DFT results

monoclinic Pd5Se4 (space group No. 14)
functional: DFT (LDA)
formation enthalpy: -0.25 eV atom⁻¹

orthorhombic Pd3Au4(010) surface (space group No. 71), 7.9 Å slab
functional: DFT (r2SCAN)
mean nearest-neighbour distance: 2.800 Å
film thickness (nucleus to nucleus): 5.961 Å
minimum nearest-neighbour distance: 2.789 Å